First-principles data

Task: estimate the DFT (LDA) result for Li7NbO6 (R3) (+1% (11-20) biaxial strain).
Answer: theoretical electronic band gap 3.75 eV

Task: estimate the DFT-HSE06 result for Cd3SnTe4 (Pm-3m) ([110], [001] shear strain component = +0.75%).
Answer: theoretical electronic band gap 0.00 eV

Q: What does TM give for Ru4PdGa5 (P4/mmm)?
A: The theoretical electronic band gap is 0.00 eV.

Task: estimate the B3PW91 result for double perovskite La2FeCoO6 (R-3) (-2.25% strain applied along the [0001] axis).
Answer: theoretical electronic band gap 2.99 eV

Q: What does DFT-HSE06 give for TiMoVO6 (P-31c)?
A: The theoretical electronic band gap is 0.00 eV.

Task: estimate the HSEsol result for Zr2Ni12Si7 (P-3) (under biaxial strain of -3.6% in the (11-20) plane, other dimensions fixed).
Answer: theoretical electronic band gap 0.00 eV

Task: estimate the DFT-HSE06 result for U2O2Te (I4/mmm) (remark: doubtful).
Answer: theoretical electronic band gap 0.00 eV

Q: What does WC give for ordered Mg0.5Cd0.5Zn2Rh4Ge (I4/mmm)?
A: The theoretical electronic band gap is 0.00 eV.

Q: What does DFT-HSE06 give for AgGa4AlSe8 (P-42m) (in the AgIn4AlSe8 lattice)?
A: The theoretical electronic band gap is 1.14 eV.

Q: What does r²SCAN+SOC give for C18H4Br4N4S4 (P-1) (at 2 GPa)?
A: The theoretical electronic band gap is 1.36 eV.

Task: estimate the DFT-r2SCAN result for Zr4MoCo (I422) (in the Zr4FeCo lattice).
Answer: theoretical electronic band gap 0.00 eV

Task: estimate the N12-SX result for BaZrSnO5 (C2/c).
Answer: theoretical electronic band gap 4.34 eV